When a neutral vacant oxygen site in MgO$_6$PdY$_2$ [P2$_1$/c, monoclinic] is calculated with r²SCAN with the RPA's correction, the RPA-corrected oxygen vacancy formation energy is 3.14 eV.

We ran r²SCAN with the RPA's correction on a neutral vacant oxygen site in CaO$_6$Pb$_2$Sr [Pmn2$_1$, orthorhombic] and found that its RPA-corrected oxygen vacancy formation energy is 2.57 eV.